Computed values

r²SCAN run on N2Ti3Zn (P63/mmc, #194) finished: cell length a = 3.029 Å, unit cell dimension c = 17.98 Å, volumetric mass density = 5.508 g/cc, ⟨dNN⟩ = 2.186 Å